Simulation summary

According to r2SCAN+rVV10, one adsorbed Zn atom on an Nb(110) substrate has a distance to the nearest Nb atom (at its lowest site) of 2.67 Å, a height above the clean surface's outermost atom (at its lowest site) of 2.02 Å, a Bader charge (at its lowest site) of -0.26 e and a magnitude of its Hirshfeld spin moment (at its lowest site) of 0.00 μB.